Computed values

r²SCAN+D3(BJ)-ATM gives rhombohedral Ga2N7Sc2Y3 [R-3m] a volume of 12 Å³ per atom.